First-principles data

gaseous NbI2⁻, quintet, anion of: niobium diiodide
functional: ωB97X-D3(BJ)
center–ligand internuclear distance R(Nb–I): 2.745 Å
θ(I–Nb–I): 180 degrees

junction formed by CsCl-type NiAl(110) on bcc Mo(110), bottom-to-top order, 6:4 surface-cell match, maximum strain 2.5%, 16° twist between close-packed rows of successive crystals
functional: PBEsol + Landauer transport
remark: the same calculation in r2SCAN missed its lab check on sharp joins of pure metals; an idealized interface
RA product: 1.61 fΩ m²
average reflection probability R for electrons incident from the lower Mo side: 65.7 %
mean R for electrons entering the interface from the upper NiAl: 62.4 %
Landauer–Büttiker conductance per unit area: 0.3987 ×10¹⁵ S/m²

orthorhombic nickel monosilicide [Pnma], Na substituting for Si
functional: RPBE on r²SCAN geometries
remark: not checked against measurements
heat of solution of sodium (references: bulk Na and bulk Si): 2.04 eV

low-density amorphous InGaZnO4 (5.24 g/cm³), Zn atom (bonded to 4 O; 3.72 Å from the defect) at an O vacancy (charge +2; the missing O was bonded to 2 Ga and 1 Zn; nearest metals Ga at 1.8 Å, Ga at 2.0 Å, Zn at 2.3 Å, Zn at 3.0 Å and Zn at 3.7 Å)
functional: LAK on r²SCAN geometries
remark: such values missed their lab check; a learned potential made the glass; includes a lasting rearrangement of the glass
⁶⁷Zn NMR quadrupolar coupling parameter C_Q: -16.5 MHz

tetragonal ordered Ge0.25Si0.75 [P-4m2], Ni substituting for Ge, ordered phase of the alloy
functional: DD-RSH-CAM
remark: less sure for a partly filled d or f shell; a charge may not be stable; this method missed its lab check
(1-/2-) thermodynamic transition level above the valence band edge: 0.87 eV
(1-/2-) thermodynamic transition level below the conduction band edge: 0.03 eV

pristine α-MoO3(010), ligand transfer O* + CF4 → O-CF3* + F*, which hands F to a top Mo atom (originally bonded to 6 O), 1.29 nm² slab cell
functional: ωB97M-V//r²SCAN+rVV10
remark: not checked against measurements; the slab may be too thin
initial-state adsorption energy E_ads (negative values indicate binding): -0.21 eV
reaction energy with the separated reactants as the zero of energy: 0.58 eV

GaMe3 adsorbed on fluorinated anatase TiO2(101), with 5.2 terminal F and 5.2 bridging F per nm², coverage 0.86 per nm², intact
functional: rev-vdW-DF2//r²SCAN+rVV10
remark: not checked against measurements; the gap nearly closes, so it's sensitive to the cell and method
Ead (negative values indicate attraction to the surface): -0.43 eV

In-Ga-Zn oxide (amorphous, 1:3:6 metal atomic ratio), O atom (bonded to 1 In, 1 Ga and 1 Zn; 3.29 Å from the defect) at an O vacancy (charge 0; the missing O was bonded to 1 In, 2 Ga and 1 Zn; nearest metals Ga at 1.7 Å, Ga at 1.7 Å, Zn at 1.8 Å, In at 2.7 Å and Ga at 3.2 Å)
functional: r2SCAN
remark: not checked against measurements; a learned potential made the glass; with the core hole its sign may differ
initial-state contribution to the O 1s binding energy shift from the average over O atoms in the defect-free film: -0.12 eV
initial-state oxygen 1s core-electron binding energy minus that of the same atom without the defect: -0.01 eV